Calculated properties

derived from our DFT code (r2SCAN) and from the RPA on formation and cohesion (on PBE's orbitals) gives half-Heusler ScNiSb a formation energy correction (RPA) of 0.01 eV/atom. derived from our DFT code (r2SCAN) and from the RPA on formation and cohesion (on PBE's orbitals) gives SrAl2H2 in P-3m1 a formation energy correction (RPA) of 0.02 eV/atom. derived from our DFT code (r2SCAN) and from the RPA on formation and cohesion (on PBE's orbitals) gives titanium nitride (Ti$_{4}$N$_{5}$) in I4/m, tetragonal a formation energy correction (RPA) of 0.24 eV/atom. derived from our DFT code (r2SCAN) and from the RPA on formation and cohesion (on PBE's orbitals) gives ZrNiH3 in Cmcm a formation energy correction (RPA) of 0.09 eV/atom. derived from ABINIT (r2SCAN) and from the RPA on formation and cohesion (on PBE's orbitals) predicts that titanium nitride (TiN) has a formation energy correction (RPA) of 0.18 eV/atom. derived from our DFT code (r2SCAN) and from the RPA on formation and cohesion (on PBE's orbitals) gives Ti2AlB6 in P6/mmm a formation energy correction (RPA) of 0.03 eV/atom. derived from our DFT code (r2SCAN) and from the RPA on formation and cohesion (on PBE's orbitals) gives LiNiH3 in Pm-3m a formation energy correction (RPA) of 0.12 eV/atom. derived from our DFT code (r2SCAN) and from the RPA on formation and cohesion (on PBE's orbitals) gives CoNiAs2 in P-3m1 a formation energy correction (RPA) of -0.04 eV/atom. derived from our DFT code (r2SCAN) and from the RPA on formation and cohesion (on PBE's orbitals) gives fluorite-type RhH$_{2}$ a formation energy correction (RPA) of 0.14 eV/atom. derived from our DFT code (r2SCAN) and from the RPA on formation and cohesion (on PBE's orbitals) gives YHSe in P-6m2 a formation energy correction (RPA) of 0.02 eV/atom. derived from our DFT code (r2SCAN) and from the RPA on formation and cohesion (on PBE's orbitals) predicts that NaNbSe2 in P63/mmc has a formation energy correction (RPA) of 0.00 eV/atom. derived from our DFT code (r2SCAN) and from the RPA on formation and cohesion (on PBE's orbitals) predicts that barium ruthenium hydride (BaRuH$_{8}$) in I-4m2, tetragonal has a formation energy correction (RPA) of 0.11 eV/atom. derived from our DFT code (r2SCAN) and from the RPA on formation and cohesion (on PBE's orbitals) gives V2Mo in Fmmm a formation energy correction (RPA) of 0.03 eV/atom. derived from our DFT code (r2SCAN) and from the RPA on formation and cohesion (on PBE's orbitals) predicts that CeNH in F-43m, cubic has a formation energy correction (RPA) of 0.10 eV/atom. derived from our DFT code (r2SCAN) and from the RPA on formation and cohesion (on PBE's orbitals) gives C2HN3 in Cmc21 a formation energy correction (RPA) of 0.08 eV/atom.